{"compound": "wurtzite-phase Al0.67Sc0.33N(0001) layer between two molybdenum (110) contacts held at the same potential", "system": "8 cation planes thick, ordered alloy with zigzag chains of the rarer cation, bcc Mo strained to fit the film, abrupt single-domain model, with Sc in place of all the outermost cations at its top interface", "method": "LDA on r2SCAN+rVV10 geometries", "remark": "not checked against measurements; carriers spilled into the film in r2SCAN+rVV10, so barriers and fields reflect a pinned band edge, not the interface; such voltages were far off in lab checks, mostly with the wrong sign", "built-in voltage (top electron barrier minus bottom, at zero displacement field) [V]": -0.28}
{"compound": "Ta4N5", "space_group": "I4/m", "system": "C_i, lowest-energy site, C coordinated by 1 N, host N pushed off lattice sites", "method": "r2SCAN", "shortest C-N distance [Å]": 1.51, "distance of C from the nearest ideal N site (a vacated one) [Å]": 0.72}